formula, system, method, remark, result
tetragonal (P42/nmc) Hf0.5Zr0.5O2 with Be on 3.12% of the cation sites and compensating vacancies on 1.56% of the O sites, "stress-free, one quasi-random Zr16Hf15BeO63 cell", r²SCAN+rVV10, "the tetragonal cell is distorted, and is tetragonal only on average; the cell is held, and may deform if free", effective frequency of the polar phonons 219 cm⁻¹
amorphous HfO2 with 6.7 OH per nm², "reaction O-H* + HfCl4 → O-HfCl3* + HCl at a full inhibitor layer of methanesulfonic acid (bound by MeSO3H + OH* → CH3SO3* + H2O; 4.2 per nm²), less one molecule per cell,, 1.19 nm² cell", optB88-vdW//r²SCAN+rVV10, not checked against measurements; one patch of a glass that a learned potential made; the reference layer relaxed to a lower form, "TS energy relative to separated reactants -0.51 eV; ΔE‡ (from the adsorbed state) 0.70 eV; shift of the transition-state energy by the inhibitor, inhibited less uninhibited surface, each at its best site 0.98 eV; reaction energy from the separated reactants to the separated products -0.54 eV"
zinc-blende aluminum arsenide, "point defect Cu_i, with the pure elements as reservoirs", HSE06, a lower state may be missing; not checked against measurements, ΔH_f (E_F = E_VBM + E_g/2) 1.07 eV; stable charge state q at midgap E_F 1 e; ΔE_f(q = +1) with the Fermi energy at the VBM 0.02 eV
gas-phase electron-impact dissociative ionization Mn(allyl) + e⁻ → allyl⁺ + Mn + 2e⁻, -, r²SCAN-D4//ωB97X-D3(BJ), not checked against measurements, 0 K thermochemical threshold energy 9.85 eV